Calculated properties

- ZrYC2 (space group P4/mmm), on the lattice of YZrN2: HISS theoretical VBM–CBM gap 0.00 eV